DFT results

At the PET-MAD-S 1.6 (machine-learned potential) level, Ga6P2AsSb3 (P3m1) (+1% equibiaxial strain in (0001)) shows an energy difference ΔE with respect to the unstrained lattice of 1.984 meV atom⁻¹ and a mean in-plane stress (negative in compression) of 1.262 GPa.
According to PET-OMat-S (machine-learned potential), μ-Co6Nb7 (+1% uniaxial deformation along [11-20]) has an energy difference ΔE with respect to the unstrained lattice of 0.989 meV atom⁻¹ and a tension-positive uniaxial stress of 2.198 GPa.
At the MACE-MPA-0 (machine-learned potential) level, ZnPt2Fe (P4/mmm) (biaxially strained by +2.4% in the (001) plane, cell otherwise fixed) shows an energy difference ΔE with respect to the unstrained lattice of 19.42 meV atom⁻¹ and a mean in-plane stress (negative in compression) of 8.462 GPa.
According to EAM (force field), Pt2NiAgCo8 (P2/m) (-2% uniaxial strain along [010]) has an energy difference ΔE with respect to the unstrained lattice of 0.992 meV atom⁻¹ and a tension-positive uniaxial stress of -1.237 GPa.
According to PET-OMat-S (machine-learned potential), Mo2W3Ta3 (Immm) (-1.2% uniaxial deformation along [001]) has an energy difference ΔE with respect to the unstrained lattice of 1.748 meV atom⁻¹ and a tension-positive uniaxial stress of -2.773 GPa.
At the PET-OMAD-S (machine-learned potential) level, In2Ba3O6 (I4/mmm) (+1.5% uniaxial deformation along [100]) shows an energy difference ΔE with respect to the unstrained lattice of 0.823 meV atom⁻¹ and a tension-positive uniaxial stress of 1.054 GPa.
At the DFT (PBEsol) level, H-type lanthanum pyrosilicate (P-1) (-1.5% uniaxial deformation along [010]) shows an energy difference ΔE with respect to the unstrained lattice of 1.385 meV atom⁻¹ and a tension-positive uniaxial stress of -2.324 GPa.
According to EAM (force field), Ni3Ta2 (P4/nmm) (+1% equibiaxial strain in (001)) (remark: doubtful: it relaxed to a cell whose proportions differ from the given one's by over 8%) has an energy difference ΔE with respect to the unstrained lattice of 0.900 meV atom⁻¹ and a mean in-plane stress (negative in compression) of 1.090 GPa.
According to PET-OMat-S (machine-learned potential), Al5N3PAs (Imm2) (-1% equibiaxial strain in (010)) has an energy difference ΔE with respect to the unstrained lattice of 1.474 meV atom⁻¹ and a mean in-plane stress (negative in compression) of -1.677 GPa.
According to SevenNet-l3i5 (machine-learned potential), SnCuAgTe3 (P21/m) (+1.6% uniaxial deformation along [100]) has an energy difference ΔE with respect to the unstrained lattice of 0.815 meV atom⁻¹ and a tension-positive uniaxial stress of 0.609 GPa.
According to MACE-MPA-0 (machine-learned potential), Sr3V2O8 (R-3m) (+2% biaxial strain in the (10-10) plane, other dimensions held) has an energy difference ΔE with respect to the unstrained lattice of 6.968 meV atom⁻¹ and a mean in-plane stress (negative in compression) of 3.535 GPa.
According to PET-OMAD-S (machine-learned potential), low-temperature monoclinic BaBiO3 (P21/c) (+3.6% shear strain between [010] and [100]) has an energy difference ΔE with respect to the unstrained lattice of 3.881 meV atom⁻¹ and a shear stress component of 2.059 GPa.
According to MACE-MPA-0 (machine-learned potential), Sc4AsS4 (C2/m) (+4.5% uniaxial strain along [100], other dimensions held) has an energy difference ΔE with respect to the unstrained lattice of 13.12 meV atom⁻¹ and a tension-positive uniaxial stress of 4.337 GPa.
At the EAM (force field) level, Ti4Mo (I4/m) (+1% uniaxial strain along [100]) shows an energy difference ΔE with respect to the unstrained lattice of 0.439 meV atom⁻¹ and a tension-positive uniaxial stress of 0.803 GPa.
According to r²SCAN+D3(BJ), C4H8N10O8 (P-1) (-1.5% equibiaxial strain in (001)) has an energy difference ΔE with respect to the unstrained lattice of 0.664 meV atom⁻¹ and a mean in-plane stress (negative in compression) of -0.698 GPa.
According to DFT (PBEsol), Cs2SnGeI6 (R3m) (+2% uniaxial strain along [11-20], other dimensions held) has an energy difference ΔE with respect to the unstrained lattice of 1.496 meV atom⁻¹ and a tension-positive uniaxial stress of 0.554 GPa.
According to DFT (r2SCAN), BiRhSe (P213) (+2% equibiaxial strain in (111)) has an energy difference ΔE with respect to the unstrained lattice of 9.493 meV atom⁻¹ and a mean in-plane stress (negative in compression) of 3.558 GPa.
According to hybrid DFT (HSE06), AgRuF6 (R-3) (-1.2% uniaxial deformation along [0001]) (remark: doubtful: the cell may not be fully relaxed) has an energy difference ΔE with respect to the unstrained lattice of -0.174 meV atom⁻¹.
According to EAM (force field), D0a Ni3Ta (-1.5% equibiaxial strain in (001)) has an energy difference ΔE with respect to the unstrained lattice of 5.607 meV atom⁻¹ and a mean in-plane stress (negative in compression) of -5.018 GPa.
At the PET-OMat-S (machine-learned potential) level, indium mononitride (+1.5% equibiaxial strain in (0001)) shows an energy difference ΔE with respect to the unstrained lattice of 4.942 meV atom⁻¹ and a mean in-plane stress (negative in compression) of 3.306 GPa.
According to PET-OMat-S (machine-learned potential), RuPtCoAl3 (P4mm) (+3% biaxial strain in the (001) plane, other dimensions held) has an energy difference ΔE with respect to the unstrained lattice of 28.88 meV atom⁻¹ and a mean in-plane stress (negative in compression) of 10.90 GPa.
According to PET-OMAD-S (machine-learned potential), lanthanum orthotantalate (Pbca) (-2.4% equibiaxial strain in (001)) (remark: doubtful) has an energy difference ΔE with respect to the unstrained lattice of 16.71 meV atom⁻¹ and a mean in-plane stress (negative in compression) of -5.298 GPa.
At the PET-OMAD-S (machine-learned potential) level, Zr2B3 (Cmcm) (+2% axial strain along [001] at fixed cross-section) shows an energy difference ΔE with respect to the unstrained lattice of 5.878 meV atom⁻¹ and a tension-positive uniaxial stress of 8.261 GPa.
At the MEAM (force field) level, bcc elemental lead (+1% uniaxial deformation along [001]) shows an energy difference ΔE with respect to the unstrained lattice of 0.174 meV atom⁻¹ and a tension-positive uniaxial stress of 0.203 GPa.